PBEsol predicts that NiMn$_2$TiO$_6$ (space group No. 146) (remark: without LO-TO splitting) has a highest zone-center phonon of 613 cm-1.

PBEsol gives V$_2$Fe$_3$Al (space group No. 123) (remark: without LO-TO splitting) a highest zone-center phonon of 389 cm-1.

r2SCAN predicts that PdAgF4 (space group C2/m) (remark: without LO-TO splitting) has a highest zone-center phonon of 529 cm-1.

PBEsol predicts that Ga2PAs (space group P3m1) (on the lattice of In2PAs) (remark: without LO-TO splitting) has a highest zone-center phonon of 280 cm-1.

rev-vdW-DF2 gives LaInSe$_3$ (space group No. 160) (remark: without LO-TO splitting) a highest zone-center phonon of 223 cm-1.

rev-vdW-DF2 predicts that zinc silicon nitride (space group No. 187) (remark: without LO-TO splitting) has a highest zone-center phonon of 711 cm-1.

MACE-MPA-0 (machine-learned potential) gives LaAl$_4$ScO$_9$ (space group No. 8) (remark: without LO-TO splitting) a highest zone-center phonon of 853 cm-1.

SevenNet-0+D3(BJ) (machine-learned potential) gives ZrAs$_2$O$_6$F$_2$ (space group No. 164) (remark: without LO-TO splitting) a highest zone-center phonon of 971 cm-1.

PBEsol gives Au$_4$Ga$_3$Bi$_3$ (space group No. 156) (remark: without LO-TO splitting) a highest zone-center phonon of 165 cm-1.

rVV10 predicts that C10H18Br2N4S2Sn (space group P-1) (at 2 GPa) (remark: without LO-TO splitting) has a highest zone-center phonon of 3300 cm-1.

HSE06 gives Ag4InBi (space group F-43m) (remark: without LO-TO splitting) a highest zone-center phonon of 209 cm-1.

MACE-MPA-0 (machine-learned potential) predicts that HfCo$_2$Al (space group No. 123) (remark: without LO-TO splitting) has a highest zone-center phonon of 327 cm-1.

PET-OMat-S (machine-learned potential) gives LaScPtCoZn$_4$ (space group No. 38) (remark: without LO-TO splitting) a highest zone-center phonon of 221 cm-1.

PBEsol predicts that ordered Hf$_{0.5}$Zr$_{0.5}$O$_2$ (space group No. 88) (remark: without LO-TO splitting) has a highest zone-center phonon of 700 cm-1.

PET-MAD-S 1.6 (machine-learned potential) gives Zr3VAu2 (space group Cm) (remark: doubtful: it relaxed to a cell whose proportions differ from the given one's by over 8%; without LO-TO splitting) a highest zone-center phonon of 254 cm-1.

PBEsol gives Y$_3$Si$_2$C$_2$ (space group No. 139) (in the U$_3$Si$_2$C$_2$ lattice) (remark: without LO-TO splitting) a highest zone-center phonon of 894 cm-1.

SevenNet-l3i5 (machine-learned potential) predicts that Mn4N3 (space group I4/mmm) (remark: without LO-TO splitting) has a highest zone-center phonon of 447 cm-1.

SOGGA11 predicts that InGa2AlSb4 (space group P-42m) (remark: without LO-TO splitting) has a highest zone-center phonon of 307 cm-1.

PBEsol gives Li$_3$NbO$_8$ (space group No. 121) (remark: without LO-TO splitting) a highest zone-center phonon of 913 cm-1.

PET-MAD-S 1.6 (machine-learned potential) gives Ti5Au (space group C2/m) (remark: doubtful: it relaxed to a cell whose proportions differ from the given one's by over 8%; without LO-TO splitting) a highest zone-center phonon of 248 cm-1.

optPBE-vdW predicts that Ti$_2$WAl (space group No. 123) (remark: without LO-TO splitting) has a highest zone-center phonon of 301 cm-1.

PBEsol predicts that Rh$_2$In$_2$Sn (space group No. 164) (remark: without LO-TO splitting) has a highest zone-center phonon of 201 cm-1.

PET-OMat-S (machine-learned potential) predicts that ZnIn$_2$PbAs$_4$ (space group No. 121) (remark: without LO-TO splitting) has a highest zone-center phonon of 212 cm-1.

PET-OMat-S (machine-learned potential) gives PdFe$_8$Pt (space group No. 65) (remark: without LO-TO splitting) a highest zone-center phonon of 284 cm-1.